Calculated properties

We ran LC-ωPBE-D3(BJ)/SMD//B3LYP-D4 on Ge-H scission by HF2⁻ (aq., Ge(GeH3)(SiH3)2-H cluster for SiGe) (3 further explicit waters, etchant at 1 mol/L, direct path with no adduct) (remark: this method missed its lab check; the change with temperature is unreliable; ωB97M-V's barriers for Ge and SiGe are far above those from measured etch rates) and found that its log10 k (Eyring, per bond, k in s⁻¹, 80 °C, 1 M etchant) is -10.1.
When the hydrolysis of the Si–C bond of Si(OH)3-CH3 (a low-k organosilicate cluster model) in aqueous solution (no further explicit waters, etchant at 1 mol/L, direct path with no adduct) is calculated with ωB97M-V/C-PCM//B3LYP-D4 (remark: this method missed its lab check; the change with temperature is unreliable), the log10 k (Eyring, per bond, k in s⁻¹, 80 °C, pure water) is -19.3 and the log10 k (Eyring, per bond, k in s⁻¹, 160 °C, pure water) is -14.3.